## La2O3 (P-3m1), A-type structure, in tension along [2-1-10], other stresses relaxed
PBEsol results
σ$_{true}$ (tension, ε = 1%): 0.90 GPa
σ$_{true}$ (tension, ε = 2.5%): 2.29 GPa
σ$_{true}$ (tension, ε = 5%): 4.42 GPa

## Ta substituting for Co at the coincidence interface of Si-terminated CoSi2(111) with β-Si3N4(0001), one solute atom per 0.49 nm², matched at 4:1 surface cells, rotated by 0°, Si3N4 strained by -1.2% and -1.2%
RPBE results
remark: the same calculation in r2SCAN missed its lab check; an idealized interface, with no sites tried inside the Si3N4; depends on the coverage, as the cell is narrow; the fracture surfaces are metastable
change in Griffith work of interfacial separation per solute atom (Rice-Wang, negative if embrittling), solute on the CoSi$_2$ fracture surface: -0.12 eV

## amorphous In-Ga-Zn-O (In:Ga:Zn = 1:4:1), O atom (neighbours Ga at 1.85 Å (which has 4 O), Ga at 1.87 Å (4 O), In at 2.28 Å (6 O); 2.49 Å from the defect) at an O vacancy (charge 0; the missing O was bonded to 2 Ga and 1 Zn; nearest metals Ga at 1.6 Å, Zn at 1.7 Å, Ga at 2.2 Å, Ga at 2.6 Å and In at 3.3 Å)
r²SCAN results
remark: not checked against measurements; a learned potential made the glass; with the core hole its sign may differ
ΔE$_B$(O 1s, initial state) with respect to the pristine-film O average: 0.20 eV
change in the atom's initial-state O 1s binding energy on introducing the defect: 0.49 eV

## gallium phosphide (GaP), point defect Ir$_{Ga}$, net spin 1 μB at charge +1 and 0 μB at charge 0
r²SCAN results
remark: the spin is unsure; such values missed their lab check
free-to-bound emission linewidth at 0 K (electron capture in charge state +1): 0.11 eV
spectral width of the emission at T = 0 K (h⁺ capture, initial q = 0): 0.14 eV

## SiI$_2$N(CH$_3$)$_2$ on Si-terminated ZrSi$_2$(021) (cell axes c < a < b)
RPBE//rev-vdW-DF2 results
remark: the same calculation in rev-vdW-DF2 missed its lab check; some starts fell apart, so it may be short-lived
formation energy w.r.t. CH$_4$(g), NH$_3$(g), SiH$_4$(g), HI(g) and H$_2$(g): 0.82 eV

## hydroxylated wurtzite ZnO(0001), with 5.6 bridging OH per nm², reaction OH* + tBuOH → OtBu* + H2O (surface group's replacement), 1.08 nm² cell
HSE06-D3(BJ)//r2SCAN+rVV10 results
remark: not checked against measurements; no saddle was found; the barrier from the intact adsorbed state is unknown; the polar slab has an unscreened field; the product isn't quite the equation's
energetic span of the reaction path, desorption included (largest rise from any state to a later one): 1.29 eV

## rutile titanium dioxide, point defect V$_{O}$, net spin 0 μB at charge +2 and 1 μB at charge +1
HISS results
remark: depends on the cell's size; the host also self-traps holes; such values missed their lab check
spectral width of the emission at T = 0 K (h⁺ capture, initial q = +1): 0.58 eV

## amorphous In-Ga-Zn-O (In:Ga:Zn = 2:1:1), In atom (bonded to 5 O; 2.74 Å from the defect) at an O vacancy holding two H (charge 0; as two H on metals; the missing O was bonded to 3 In; nearest metals In at 1.9 Å, In at 2.1 Å, In at 2.3 Å, In at 3.1 Å and Ga at 3.4 Å)
HSE06 on r2SCAN geometries results
remark: such values missed their lab check, which had only other elements; a learned potential made the glass
indium-115 quadrupolar coupling C_Q: -237 MHz

## Cl-terminated (-111) surface of monoclinic HfO$_2$ with 9.2 Cl atoms per nm², reaction Hf(OiPr)3* + Cl* + iPrOH(g) → Hf(OiPr)4* + HCl(g) at a top Hf atom (originally bonded to 4 O and 3 Cl), 1.31 nm² cell
r2SCAN+rVV10 results
remark: not checked against measurements; a state may be metastable; includes the strain of a crowded layer; may include a rearrangement of the surface
reaction energy of the ligand's uptake: 0.71 eV

## Rh(CH2CHCH2)(CO)2 adsorbed on Rh(100)
optB88-vdW//rev-vdW-DF2 results
remark: the same calculation in rev-vdW-DF2 missed its lab check
ΔE$_{ads}$ (negative for stable adsorption): -3.59 eV
energy of formation from Rh(s), CH$_4$(g), H$_2$O(g) and H$_2$(g): 3.85 eV

## Ge-Sn co-doped m-ZrO$_2$ (P21/c), 6.25 cat% Ge and 6.25 cat% Sn, stress-free, one quasi-random Zr28Ge2Sn2O64 cell
PBEsol results
remark: not checked against measurements
energy relative to the polar orthorhombic Pca2_1 phase: -36.8 meV per formula unit

## amorphous In-Zn-O with In:Zn = 1:5, O atom (bonded to 1 In and 3 Zn; 2.84 Å from the defect) at interstitial H (charge +1; as a hydroxyl; nearest metals Zn at 2.2 Å, Zn at 2.4 Å, Zn at 2.5 Å, Zn at 2.6 Å and Zn at 3.0 Å)
HSE06 on r2SCAN geometries results
remark: such values missed their lab check; a learned potential made the glass; includes a lasting rearrangement of the glass
¹⁷O quadrupolar coupling constant C_Q: -1.81 MHz

## amorphous In-Ga-O with In:Ga = 1:1, O atom (bonded to 2 In and 1 Ga; 2.82 Å from the defect) at an O vacancy with one H 2.1 Å away (charge -1; as H on metal; the missing O was bonded to 3 Ga; the metals nearest to the vacant site are Ga at 1.7 Å, In at 1.7 Å, Ga at 2.7 Å, Ga at 3.3 Å and Ga at 3.4 Å)
HSE06 on r2SCAN geometries results
remark: such values missed their lab check; a learned potential made the glass; metals trap two of the electrons, and in HSE06 such forms are almost never as stable as charge +1; includes a lasting rearrangement of the glass
¹⁷O quadrupolar coupling constant C_Q: 6.55 MHz

## reaction Si$_2$H$_6$* → 2 SiH$_3$* on Si-terminated Mo$_3$Si(110) precovered with 17.7 F per nm², 1.35 nm² cell
optB88-vdW//rev-vdW-DF2 results
remark: not checked against measurements; the surface itself rearranges; it may split as it lands; the layer rearranges into a higher form than its reference, and a lower one may exist
reaction energy at infinite separation of the adsorbed species: 2.78 eV

## HZO (HfZrO$_4$) (Pc), nearest-neighbor Y$_{Hf}$–V$_{O}$ pair, an ordered alloy, in its lowest form at each charge
HSE06 results
remark: the supercell may bias an open shell's anisotropy; not checked against measurements
hydrostatic strain-induced shift in formation energy for charge state q = 0 at ΔV/V = -1.5%: 88 meV
hydrostatic strain-induced shift in formation energy for charge state q = 0 at ΔV/V = +1.5%: -90 meV
strain-induced shift in formation energy under -2% in-plane biaxial strain on (001), charge state q = 0: 93 meV
strain-induced shift in formation energy under +2% in-plane biaxial strain on (001), charge state q = 0: -124 meV
formation energy relative to the unstrained crystal at -1% strain under [100] uniaxial stress, defect charge 0: 14 meV
formation energy relative to the unstrained crystal at +1% strain under [100] uniaxial stress, defect charge 0: -17 meV

## V at the (10-12)[1-210] symmetric tilt grain boundary in hcp Ru, one solute atom per 0.69 nm²
RPBE results
remark: only its sign in r2SCAN was checked against measurements
change in ideal work of separation per segregant atom, Rice-Wang thermodynamic model, segregant remaining at its as-fractured site (negative if embrittling): 0.28 eV

## reaction Ti(CH3)2Cp2(g) + 10 SiH2Cl2(g) → TiSi(s) + CpH(g) + 2 SiHCl3(g) + 7 SiCl2(g) + 7 CH4(g)
RPBE//rev-vdW-DF2 results
remark: this method missed its lab check, putting depositions too far uphill
ΔE$_{rxn}$ (electronic): 1.07 eV
free energy of reaction, ΔG$_r$, at 200 °C and a partial pressure of 1 bar for each gas: -2.53 eV
free energy of reaction, ΔG$_r$, at 300 °C and a partial pressure of 1 bar for each gas: -3.41 eV
free energy of reaction, ΔG$_r$, at 400 °C and a partial pressure of 1 bar for each gas: -4.26 eV

## SiH3Cl adsorbed on Si-terminated NiSi2(111) precovered with 7.8 CO per nm², 1.15 nm² cell
rev-vdW-DF2 results
remark: this method missed its lab check on clean surfaces; the surface itself rearranges; the layer rearranges into a lower form than its reference; an adsorbed state may be short-lived; the layer has a lower arrangement that the search missed; the layer is metastable
ΔE$_{ads}$ (negative for stable adsorption): -0.38 eV
adsorption energy penalty vs. the clean surface (positive = weaker binding): -0.09 eV

## WSi$_2$ (C11b) (211) twin boundary with Ti on W sites, one solute atom per 0.85 nm²
r²SCAN results
remark: not checked against measurements
solute segregation energy to the free surface of WSi$_2$, substitutional bulk reference, most favourable site on either fracture surface (negative favours segregation): -0.59 eV

## rocksalt MgO/ZnO (001) superlattice, 3 and 1 cation planes in turn, stress-free, space group P4/mmm
r2SCAN+rVV10 results
remark: not checked against measurements
effective number of neighbours coordinating zinc: 6
greatest distance of any Zn atom from its ideal site: 0.00 Å
greatest distance of any O atom from its ideal site: 0.02 Å

## alpha-tin monoxide (P4/nmm), nearest-neighbor In$_{Sn}$–In$_{Sn}$ pair, charge 0, atom: O with 3 Sn at 2.18 to 2.20 Å and 1 In at 2.30 Å, 2.3 Å from the defect
r²SCAN results
net Bader charge on O in the ground state: -1.30 e
Δq$_{Bader}$(O) relative to the pristine bulk: 0.02 e

## aluminum nitride (AlN), nearest-neighbor S$_{N}$–Si$_{Al}$ pair, charge +1, spin 1/2, about Cs symmetry, nucleus: S with 3 Al at 2.23 to 2.27 Å and 1 Si at 2.30 Å, part of the defect, 2.3 Å from the atom with the most spin
DD-PBE0 on HSE06 geometries results
³³S nuclear quadrupole coupling constant: -4.08 MHz
net unpaired spin inside the atomic Voronoi polyhedron: 0.006 electrons

## tetragonal Ru$_2$Al$_3$ (I4/mmm), C bound to the Al vacancy, the lowest of the inequivalent Al sites
r2SCAN+rVV10 on rescaled r2SCAN geometries results
remark: not checked against measurements
log₁₀ c$_v$ for 50% C trapping at 100 °C (c$_v$ in vacancies per host atom): -32.1
log₁₀ c$_v$ for 50% C trapping at 400 °C (c$_v$ in vacancies per host atom): -18.0
log₁₀ c$_v$ for 50% C trapping at 800 °C (c$_v$ in vacancies per host atom): -11.5

## α-quartz germanium dioxide, diffusion of the C$_{O}$-V$_{O}$ complex, path: the lowest for long-range travel, charge 0
PBEsol results
remark: a rival form or path lies close; not checked against measurements
ΔV$_m$ (> 0 if the migration barrier rises under compression): 9.7 Å³